DFT results

optB88-vdW//rev-vdW-DF2 predicts that the surface reaction Ti(CH₃)Cl₃(ads) + AlH₂(ads) → Ti(CH₃)Cl₂(ads) + AlH₂Cl(ads) on Al-terminated Al₃Ti(110) (remark: this method puts whole depositions too far uphill) has a ΔEr (each adsorbed species calculated separately) of 0.09 eV.

rev-vdW-DF2 on r2SCAN+rVV10 geometries predicts that the reaction Si-O + HCl → Si-Cl + H-O of one molecule with one Si-O bond in amorphous Hf2Si2O5N2 (at one 1.67 Å bond picked as typical, with the attacked Si bonded to 2 O and 2 N, and the leaving O to 2 Si at an angle of 129° to the bond) (remark: the same calculation in r2SCAN+rVV10 missed its lab check on reaction energies; a learned potential made the glass; other bonds change too; the search is unsure in glasses with a metal) has an energy of reaction from the separated gas molecule and glass, negative when energetically favored of 0.94 eV.

r2SCAN+rVV10//rev-vdW-DF2 gives IrF₂* + H* -> IrF* + HF* on Ir (100) (remark: this method puts whole depositions too far uphill) a ΔEr (each adsorbed species calculated separately) of -0.12 eV.

r2SCAN+rVV10//rev-vdW-DF2 predicts that the surface reaction Al(CH₂CHCH₂)I_ads → AlI_ads + CH₂CHCH₂_ads on Ni₂Al₃(101̄1), Al termination (remark: this method puts whole depositions too far uphill) has a ΔEr (each adsorbed species calculated separately) of -0.18 eV.

r2SCAN+rVV10//rev-vdW-DF2 gives SiH₂I₂* → SiH₂I* + I* on the Si-terminated tetragonal WSi₂(112) surface with 9.6 CO/nm² preadsorbed (1.24 nm² cell) (remark: not checked against measurements; the surface itself rearranges; the layer rearranges into a lower form than its reference; an adsorbed state may be short-lived; the layer has a lower arrangement that the search missed; the search may have missed a lower arrangement of the layer; may include a further rebuilding of the surface; the layer is metastable) a ΔEr (each adsorbed species calculated separately) of -1.85 eV.

optB88-vdW//rev-vdW-DF2 predicts that the reaction Hf(NH)Cl2* → HfNCl2* + H* on Hf/N-terminated HfN(100) (remark: this method puts whole depositions too far uphill) has a ΔEr (each adsorbed species calculated separately) of -0.11 eV.

rev-vdW-DF2//r2SCAN+rVV10 gives the reaction O-H* + O-SnMe3* → (O)2SnMe2* + CH4 (later ligand exchange; following O-H* + SnMe4 → O-SnMe3* + CH4; the grafted Sn is bonded to one O of the surface) on amorphous SiO₂ with a surface OH density of 4.1 nm⁻² (1.45 nm² cell) (remark: not checked against measurements; may be largely strain; one patch of a glass that a learned potential made) a reaction energy ΔE with the products at infinite separation of -0.22 eV, an E_adsorbed products − E_reactants, before desorption of -0.41 eV and an energy cost of releasing the product molecule from the surface into the gas phase of 0.19 eV.

ωB97M-V//r2SCAN+rVV10 gives the etch step (*N)SiF3 + HF(g) + HF(g) → *NH + HF(g) + SiF4(g) (HF breaking the last Si-N back bond, with a second HF as the proton's relay; once the site has reacted with 2 HF) on amorphous Si3N4 with 4.3 NH2 and 4.3 NH per nm² (at a site where one Si atom starts bonded to F at 1.58, F at 1.58, F at 1.58, N at 1.67 Å, 1.16 nm² cell) (remark: not checked against measurements; its edge-sharing tetrahedra may be unusually reactive; one patch of a glass that a learned potential made; one site of one small amorphous model; the surface is metastable, as it has a lower form) a reaction energy at infinite separation of both reactants and products of -0.10 eV, a ΔE_rxn (separated reactants → adsorbed products, before desorption) of -1.08 eV and an E_des of both gaseous products of 0.98 eV.